With PBEsol, on the structure from rev-vdW-DF2, of the electrons alone, at long wavelengths, we obtain for BiO6Sb3 [P1, No. 1] a refractive index calculated with the PBEsol functional of 2.324 and a birefringence at the GGA-PBEsol level of 0.316.
With PBEsol, on the structure from r²SCAN, of the electrons alone, at long wavelengths, we obtain for Cs2F7Sb [Fm-3m, No. 225] a refractive index calculated with the PBEsol functional of 1.770 and a birefringence at the GGA-PBEsol level of 0.000.
With PBEsol, on the structure from HSE06, of the electrons alone, at long wavelengths, we obtain for Na2TiTeO6 [R3] a refractive index calculated with the PBEsol functional of 1.947 and a birefringence at the GGA-PBEsol level of 0.385.
Calculations on CsFPb2S2 [Cm, No. 8] with PBEsol, on the structure from r²SCAN, of the electrons alone, at long wavelengths yield a refractive index calculated with the PBEsol functional of 2.914 and a birefringence at the GGA-PBEsol level of 1.223.